crystal; method; remark; thermochemical onset at 0 K [eV]
electron-induced dipolar dissociation of gaseous SiH2Br2 into Br⁻ and SiH2Br⁺; r2SCAN-D4//ωB97X-D3(BJ); not checked against measurements; 8.47
electron-impact cracking of CuHF gas to CuF⁺ + H + 2e⁻; PBE0-D3(BJ)//ωB97X-D3(BJ); not checked against measurements; 12.20